First-principles data

We ran rev-vdW-DF2 on a 2D sheet of MoWO6 (Pmc21) (thickness of 2 layers) and found that its mean electron mass is 0.51 electron masses.